Simulation summary

r2SCAN gives ScGe (No. 225) (no spin) a volume per atom of 21.0 Å³ per atom. r2SCAN predicts that Zr3VFe8 (No. 156) has a volume per atom of 14.5 Å³ per atom.